Cu2Al2TeS3 (space group C2), hydrogen interstitial defect
functional: r2SCAN with HSE06 band edges
number of unpaired electrons in the +1 charge state: 0.00
number of unpaired electrons in the 0 charge state: 1
number of unpaired electrons in the -1 charge state: 0.00

barium iron nickel nitride Ba2FeNi2N2 (space group Cmce), (110) facet, half a plane of Fe termination above N
functional: DFT (r2SCAN)
on-site magnetic moment μ of the outermost Fe atoms: 2.76 Bohr magnetons
on-site magnetic moment μ of the outermost Ni atoms: 0.35 Bohr magnetons